Computed values

When TiMoS2Se2 in P3m1 is calculated with PBE+D3(BJ), the electronic density of states at the Fermi level N(E_F) is 0.202 states/eV per atom.
When A15 Mo₃Al in Pm3̄n is calculated with DFT-r2SCAN, the electronic density of states at the Fermi level N(E_F) is 0.412 states/eV per atom.